Calculated properties

## Rb2Li4SbBi (Pmm2), neutral Rb interstitial, 32-atom cell
DFT-HSE06 results
computed widest DOS gap near the Fermi level E_F: 0.960 eV
computed HOMO-LUMO gap: 0.000 eV

## antiperovskite AlLa3N (#221), Ga_Al defect, substituted fraction x = 1/8
DFT-HSE06 results
density of states within about 0.4 eV of the Fermi energy: 0.414 states/eV per atom

## ScCo2Sn (Fm-3m), Lu substituting for Sc, 1 in 8
DFT-PBEsol results
density of states within about 0.4 eV of the Fermi energy: 0.558 states/eV per atom
spin polarization P close to the Fermi level: 29.85 %
net μ_spin per cell: 8.264 μB
max. atomic spin moment m_s: 0.620 μB

## Ti2NbTe2Se4 (#12)
optB88-vdW results
remark: doubtful: it includes the strain energy of another functional's geometry
ΔE_mix vs. C2/m NbTi2Te6 and C2/m NbTi2Se6: -5.746 meV atom⁻¹

## SnInPt2Ba (010) (#11), 4.7 Å slab
DFT-PBEsol results
vacuum work function: 3.0 eV

## GaIn3P2As2 (#115)
DFT-r2SCAN results
lattice parameter along the a axis: 4.160 Å
lattice parameter c: 23.69 Å

## Cr2RhN (R3m)
r2SCAN+rVV10 results
cell volume per atom: 10 Å3/atom

## Nb2Ta2Hf, (0001)-oriented film, film thickness ~10 Å, plane indexed on the ordered lattice, Ti replacing the outermost Ta atoms
DFT-PBEsol results
mean nearest-neighbor separation: 2.651 Å
separation of the outermost nuclei along the surface normal: 7.963 Å
shortest interatomic distance between a substituted site and the remainder of the film: 2.605 Å

## AlNb2Ta (#123), Zr_Ta defect, substituted fraction x = 1/8
DFT-r2SCAN results
density of states within about 0.4 eV of the Fermi energy: 0.675 states/eV per atom

## Mo4W2Ta2Ti (100) (#12), 6.4 Å slab
vdW-DF results
vacuum work function: 3.9 eV

## Ag2CaGeSi (#107)
DFT-PBEsol results
density of states within about 0.2 eV of the Fermi energy: 0.277 states/eV per atom
arithmetic mean of the Voigt and Reuss shear moduli: 38.42 GPa
Young's modulus E in the Hill approximation: 99.97 GPa
single-crystal elastic constant C11: 135.3 GPa
single-crystal elastic constant C12: 38.78 GPa
single-crystal elastic constant C13: 65.89 GPa

## CaMgIn (P4/nmm), (100) surface, 8.9 Å film
DFT-r2SCAN results
vacuum work function: 3.2 eV